First-principles data

Te8S (space group C2, no. 5) (temperature: 300) was studied in derived from AMSET without the carriers' screening of phonons (r2SCAN's bands fitted to HSE06's, with spin-orbit coupling), and from the phonons' Boltzmann equation (r2SCAN+rVV10), where its peak figure of merit with electrons at 900 K for the lattice scaled from 300 K equals 2.02.
Within derived from AMSET without the carriers' screening of phonons (r2SCAN's bands fitted to HSE06's, with spin-orbit coupling), and from the phonons' Boltzmann equation (r2SCAN), Ag2PdO3 (space group Cm, no. 8) (temperature: 300) is found to have a peak figure of merit with electrons at 900 K for the lattice scaled from 300 K of 1.51.
Within derived from AMSET without the carriers' screening of phonons (r2SCAN's bands fitted to HSE06's, with spin-orbit coupling), and from the phonons' Boltzmann equation (r2SCAN), Cu3TaTe4 (space group P-43m) (temperature: 300) is found to have a peak figure of merit with electrons at 900 K for the lattice scaled from 300 K of 1.60.
Within derived from AMSET without the carriers' screening of phonons (r2SCAN's bands fitted to HSE06's, with spin-orbit coupling), and from the phonons' Boltzmann equation (r2SCAN+U), Ca2W3O8 (space group Cm, no. 8) is found to have a peak figure of merit with electrons at 900 K for the lattice scaled from 300 K of 0.060.
KBaBiUO7 (space group Ama2, no. 40) was studied in derived from AMSET without the carriers' screening of phonons (r2SCAN's bands fitted to HSE06's, with spin-orbit coupling), and from the phonons' Boltzmann equation (r2SCAN), where its peak figure of merit with electrons at 900 K for the lattice scaled from 300 K equals 0.1.